Computed values

ordered Mg0.75Zn0.25O in Pmn21 was studied in DFT-HSE06, where its ΔHf equals -2.4 eV/atom.
YHf2N3 in I4/mmm was studied in DFT-r2SCAN, where its ΔHf equals -1.9 eV/atom.
RuZn5 in P-62m was studied in DFT-r2SCAN, where its ΔHf equals 0.0 eV/atom.
Within HSEsol, ZnInAsTe in R3m is found to have a ΔHf of -0.4 eV/atom.